DFT results

Crystal	Case	Method	Remark	Shortest bond length Hf-O [Å]	Longest bond length Hf-O [Å]	Bond length Hf-H [Å]
(-111)-oriented monoclinic HfO2 with a hydroxylated surface holding 2.3 terminal OH, 2.3 bridged OH and 2.3 H2O per square nanometre	surface Hf atom (bonded to 6 O and H; 2.0 Å below the adsorbate-free surface's top heavy atom) beside the adsorbed product of the step O-H* + SiH3(NiPr2) → O-SiH3* + HNiPr2, coverage 0.76 × 10¹⁴ cm⁻²	r2SCAN+rVV10	the product may have lower forms	2.01	2.19	2.27